Computed values

[r2SCAN meta-GGA] AlBr (space group F-43m): magnetic moment = 0.00 μ_B/atom
[r²SCAN+rVV10] MoB6O12 (space group #148): density ρ = 2.46 g cm⁻³, formation energy with respect to competing phases = 101 meV per atom, cohesive energy per atom = 6.48 eV/atom
[r2SCAN meta-GGA] KBa2NbO4(O2) (space group Pnma): B0 = 58 GPa
[r2SCAN meta-GGA] K6SrSi4O12 (space group #12): B0 = 37 GPa
[r2SCAN meta-GGA] C14 MgCo2 (11-20): electron work function = 3.96 eV
[r2SCAN meta-GGA] Er4BiSb3 (space group #221): density ρ = 8.81 g cm⁻³, formation energy with respect to competing phases = 3 meV per atom, total density of states (TDOS) at EF = 0.10 per eV per atom
[r2SCAN meta-GGA] La4Sc4AsSe10Br (space group P1), (001) surface: surface energy per unit area = 0.55 J m-2
[r2SCAN meta-GGA] Ba2SrH4Cl2 (space group I4/mmm): B0 = 37 GPa
[HSE06+D3] Ba2AsF (space group #166): computed Eg = 1.63 eV
[r2SCAN meta-GGA] Ag7MnO12 (space group F-43m): density ρ = 6.58 g cm⁻³, formation energy with respect to competing phases = 77 meV per atom, cohesive energy per atom = 3.21 eV/atom, total density of states (TDOS) at EF = 0.45 per eV per atom
[r²SCAN+rVV10, with faces that a learned potential relaxed and DFT didn't] KSrMg2Sn2 (space group #129): energy of formation of a 5 nm nanocrystal based on surface slabs optimised with an ML potential instead of DFT = -0.372 eV/atom
[HSE06 hybrid DFT] AcInO3 (space group #161): computed Eg = 3.97 eV
[HSEsol] Ga5IrSi3O15 (space group P21/m): magnetic moment = 0.00 μ_B/atom
[HSE06 hybrid DFT] MgZn6O7 (space group #146): volume per atom = 11.9 A^3/atom
[r²SCAN with independent particles and HSE06's gap, at 589 nm] Ba2CaB2N4 (space group #166), gap: HSE06, wavelength: 589, thickness: 500: refractive index n at 589 nm (below the direct band gap) = 2.12, birefringence at 589 nm (if below the direct band gap) = 0.043
[the study of a defect (r²SCAN, against HSE06's band edges)] LiCuZnSiS4 (space group #7), Ni substitutional on Cu (NiCu): energy of formation of the defect with the Fermi energy at the gap centre, in the growth limit that favours it = 0.64 eV
[r2SCAN meta-GGA] TmRu (space group Pm-3m), (110) surface: electron work function = 3.87 eV
[r²SCAN+rVV10] Mg2Cd3SiO4(PO4)2 (space group I41/acd): shear modulus = 65 GPa, elastic modulus = 171 GPa
[r2SCAN meta-GGA] AlV3O6 (space group R-3), (11-20) surface (remark: may be polar): surface energy per unit area = 1.46 J m-2
[r2SCAN meta-GGA] Hf10TlGa3C6Bi (space group #156): formation energy per atom = -0.82 eV/atom
[HSE06+D3] Mg5Te4Se (space group #166): formation energy per atom = -1.10 eV/atom
[r2SCAN meta-GGA] Tc3Co (101) (space group #25): surface energy per unit area = 2.72 J m-2
[HSE06 hybrid DFT] CaDyScO4 (space group #62) (remark: 4f levels left out): computed Eg^dir = 5.05 eV, computed energy gap including spin-orbit interaction = 5.04 eV
[HSE06 hybrid DFT] Be3WN4 (space group #215): formation energy per atom = -0.82 eV/atom